palmierite-type tribarium phosphate; r2SCAN; D<sub>calc</sub>: 5.22 g/cm^3; energy relative to the most stable decomposition products: -144 meV atom⁻¹; E<sub>coh</sub>: 5.89 eV per atom; vs experiment: density = 5.25 g/cm³
BaBe4O5 (space group C2/m); r2SCAN; D<sub>calc</sub>: 4.51 g/cm^3; E<sub>coh</sub>: 5.97 eV per atom
Ca<sub>5</sub>Pt<sub>2</sub>Bi (space group No. 140); PBE; D<sub>calc</sub>: 5.79 g/cm^3; energy relative to the most stable decomposition products: -4 meV atom⁻¹; E<sub>coh</sub>: 3.73 eV per atom; density of states at the Fermi energy: 0.69 per eV per atom
LaHTe (space group No. 194); r2SCAN+rVV10; D<sub>calc</sub>: 6.52 g/cm^3; E<sub>coh</sub>: 4.52 eV per atom
SrEuO<sub>2</sub> (space group No. 166); r2SCAN; D<sub>calc</sub>: 6.77 g/cm^3; energy relative to the most stable decomposition products: 20 meV atom⁻¹; E<sub>coh</sub>: 5.40 eV per atom; density of states at the Fermi energy: 0.35 per eV per atom
Ba(BrO<sub>3</sub>)Br (space group No. 160); r2SCAN; D<sub>calc</sub>: 4.19 g/cm^3; energy relative to the most stable decomposition products: 366 meV atom⁻¹; E<sub>coh</sub>: 3.13 eV per atom
paraelectric barium monoaluminate; r2SCAN; D<sub>calc</sub>: 4.07 g/cm^3; energy relative to the most stable decomposition products: -20 meV atom⁻¹; E<sub>coh</sub>: 6.26 eV per atom; vs experiment: BaAl2O4 (P63): density = 3.99 g/cm³
La2BrClF4 (space group R3m); r2SCAN+D3; D<sub>calc</sub>: 5.00 g/cm^3; energy relative to the most stable decomposition products: 0 meV atom⁻¹
Cu3VSe4 (space group P-43m); r2SCAN+rVV10; D<sub>calc</sub>: 5.47 g/cm^3; energy relative to the most stable decomposition products: -103 meV atom⁻¹; E<sub>coh</sub>: 4.07 eV per atom
CsPdSb (space group P4/nmm); r2SCAN+rVV10; D<sub>calc</sub>: 6.26 g/cm^3; E<sub>coh</sub>: 3.17 eV per atom; density of states at the Fermi energy: 0.811 per eV per atom
NaGe<sub>2</sub>N<sub>3</sub> (space group No. 36); r2SCAN; D<sub>calc</sub>: 4.73 g/cm^3; energy relative to the most stable decomposition products: 135 meV atom⁻¹; E<sub>coh</sub>: 4.07 eV per atom
NaCl-type indium monoselenide; r2SCAN; D<sub>calc</sub>: 6.39 g/cm^3; energy relative to the most stable decomposition products: 134 meV atom⁻¹; E<sub>coh</sub>: 3.01 eV per atom; density of states at the Fermi energy: 0.51 per eV per atom; vs experiment: InSe (phase not stated): density = 5.55 g/cm³